[DFT-r2SCAN] In2GaAl2Sb5 (Imm2): lowest zone-center optical phonon frequency (negative if imaginary) = 38.58 cm⁻¹, mean κ_lat (T = 300 K) = 14.69 W/mK, orientation-averaged phonon thermal conductivity at 300 K for isotopically pure material = 14.83 W/mK